At the ωB97X-D3(BJ) level, gaseous Sc(iPr)Cl2 (name: dichloro(isopropyl)scandium) shows a Sc(center)–C(ligand) distance of 2.111 angstrom, a Sc(center)–Cl(ligand) distance of 2.306 angstrom, a minimum bond angle θ(C–Sc–Cl) of 114 °, a largest ∠C–Sc–Cl of 116 ° and a Cl–Sc–Cl angle of 129 °.